DFT results

HSE06 run on FeCo3Ga2 (P4/mmm, No. 123) finished: magnetic moment = 1.12 μ_B/atom
PBEsol run on Ta4VGe3 (C2/c, No. 15) finished: electronic DOS in a window of about ±0.4 eV centered on the Fermi energy = 0.557 states/eV per atom
HSE06 run on IrCo5 (Cm, No. 8), (010) surface, t_film = 5.1 Å finished: magnetic moment = 1.82 μ_B/atom
r2SCAN+SOC run on Li3Ba2NbN4 (C2/c, No. 15), (001) surface, t_film = 19.1 Å finished: electron affinity χ = 1.06 eV
PBEsol run on CaIrGa4 (Pmma, No. 51), (001) surface, t_film = 13.8 Å finished: γ_surf = 1.07 J/m^2
PBEsol run on Au3CuIn, (100) film, about 8 Å thick (on the ordered crystal's own axes), with Ga for the outermost In finished: electronic DOS in a window of about ±0.2 eV centered on the Fermi energy = 0.332 states/eV per atom
PBEsol run on PbGe2F6 (C2/m, No. 12) finished: enthalpy of formation = -2.15 eV/atom
r2SCAN run on Cu3ZnTe4 (P-43m), neutral O interstitial, 32-atom cell finished: electronic DOS in a window of about ±0.4 eV centered on the Fermi energy = 0.540 states/eV per atom
rVV10 run on TaW4S9Te (R3m), neutral S vacancy (site 6 of 9), 45-atom cell finished: electronic DOS in a window of about ±0.4 eV centered on the Fermi energy = 0.139 states/eV per atom
HSE06 run on Rb2PdSSe (Cmc21, No. 36), neutral Se-on-S antisite defect (SeS), 30-atom supercell finished: computed largest gap near EF = 2.105 eV, computed energy gap between occupied and unoccupied states = 2.105 eV
HSE06 run on TiSn2PtSe8 (P3m1, No. 156), neutral vacancy on the Se sublattice (VSe) (site 7 of 8), 36-atom host supercell, chemical potentials taken from the elemental phases (remark: doubtful: it includes the strain energy of another functional's geometry) finished: defect formation enthalpy ΔHf = 1.22 eV
r2SCAN run on Ba2InO4 (I4/mmm, No. 139) finished: electronic DOS in a window of about ±0.2 eV centered on the Fermi energy = 1.042 states/eV per atom